First-principles data

compound & space group & theory & remark & ΔHf [eV/atom] \\
\hline
InSn2Au & P4/mmm & DFT-r2SCAN & - & 0.12 \\
strontium stannate & C2/m & BLYP & doubtful: it includes the strain energy of another functional's geometry & -2.11 \\